Calculated properties

[rSCAN] cubic F6LiRb2Rh in Fm-3m: computed electronic band gap = 2.37 eV
[HSE06+D3(BJ)] C8H12N4 in P-1: computed electronic band gap = 4.84 eV
[r2SCAN] orthorhombic dialuminum triselenide in Pna21, +1.6% axial strain along [100] at fixed cross-section: computed electronic band gap = 1.45 eV [observed: unstrained Al2Se3 (wurtzite, P63mc): band gap 3.1 eV (298 K)]
[HSE06] orthorhombic CdMg5 in Amm2: computed electronic band gap = 0.00 eV
[HSE06] cubic AgCu2H4Rb in F-43m: computed electronic band gap = 0.79 eV
[HSE06] orthorhombic Co2RuSi3Ti3 in Amm2: computed electronic band gap = 0.00 eV
[HSEsol] rhombohedral Cr2HfN5Ti2 in R3m, R3m-type order, 10% pairs of dissimilar atoms (remark: not the ground state): computed electronic band gap = 0.00 eV
[r2SCAN] tetragonal In8NiSc2 in P4/mmm: computed electronic band gap = 0.00 eV
[DD-r2SCANH] Cs2LiRhF6 in P-3m1: computed electronic band gap = 7.84 eV
[HSE12s+SOC] HfZrRh4 in F-43m: computed electronic band gap = 0.00 eV
[HSE06] SeO2Br2 in P4/mmm: computed electronic band gap = 0.00 eV
[HISS] monoclinic La5Si4 in C2/m: computed electronic band gap = 0.00 eV
[HISS] tetragonal AsLa4Se7 in P-4m2, in the unit cell of La4AsTe7: computed electronic band gap = 0.00 eV
[mBEEF] NbPt in Pmma, +3% shear strain between [001] and [100]: computed electronic band gap = 0.00 eV [observed: unstrained NbPt (phase not stated): band gap 0 eV (a metal, no gap)]
[HSE06] monoclinic Mn4P3 in C2/m, at 9 GPa: computed electronic band gap = 0.00 eV
[HSE06] trigonal MgPbS3Sn in P3m1: computed electronic band gap = 0.49 eV
[r2SCAN] monoclinic Ca4O5S3Sn2 in Pm, under biaxial strain of +1% in the (001) plane: computed electronic band gap = 1.21 eV
[HSE06] tetragonal Mg4RbSb3 in P4/mmm, uniaxial strain ε = +0.5% along [001]: computed electronic band gap = 1.38 eV
[r2SCAN+rVV10] Sn2TiSe5Te in P3m1: computed electronic band gap = 0.00 eV
[vdW-DF2] Mg3BN3 in P4/mmm, +1% uniaxial strain along [001]: computed electronic band gap = 0.45 eV
[HSE06] orthorhombic Al3Mo2W3 in Cmm2: computed electronic band gap = 0.00 eV
[HSE06] monoclinic Ba2O6SrW in C2/m, under biaxial strain of +1.5% in the (010) plane: computed electronic band gap = 4.29 eV
[HISS] tetragonal AsScTe in P4/nmm: computed electronic band gap = 0.00 eV
[HISS+SOC] L12 Ir3Zr in Pm-3m, at 2 GPa: computed electronic band gap = 0.00 eV
[HSE06] orthorhombic Pb4SSe2Te in F222, under biaxial strain of +1.5% in the (110) plane: computed electronic band gap = 0.44 eV
[HSE06+D3] triclinic C36H30O6 in P-1: computed electronic band gap = 1.78 eV
[HSE06] tetragonal AsGa5P2Sb2 in I-4m2, -3% equibiaxial strain in (001), other strain components zero: computed electronic band gap = 1.19 eV
[r2SCAN] BeHg3STe3 in R3m: computed electronic band gap = 0.00 eV
[LDA] orthorhombic CI2Se4 in Pna21, in the unit cell of CBr2Se4 (remark: doubtful: it relaxed to a cell whose proportions differ from the given one's by over 8%): computed electronic band gap = 1.01 eV
[r2SCANh] monoclinic Al2GaTe3 in C2/m: computed electronic band gap = 2.20 eV
[vdW-DF-C09] tetragonal CuPPt5 in P4/mmm, under biaxial strain of -0.75% in the (001) plane: computed electronic band gap = 0.00 eV
[DD-r2SCANH+SOC] orthorhombic CNNaO in Cmcm, in the unit cell of AgNCO: computed electronic band gap = 8.90 eV